PBEsol predicts that As2OSr4 [I4/mmm] has a frequency of the lowest Γ-point optical mode (negative values denote imaginary frequencies) of 27.81 1/cm. LDA predicts that AgCu3Pt2 [Pm] (remark: doubtful: it includes the strain energy of another functional's geometry) has a formation energy per atom of -0.05 eV per atom. GLLB-SC predicts that monoclinic HfO2 (at p = 5 GPa) has an electron effective mass m* of 1.31 m_e. r2SCAN+rVV10 gives CNbPbSn [R3m] a mass density of 7.944 g/cm³, a nearest-neighbor distance averaged over all atoms of 2.349 Å, a lattice constant a of 3.380 Å, a unit-cell parameter c of 27.30 Å and an average nearest-neighbor distance at the 3-coordinate Nb site of 2.039 Å.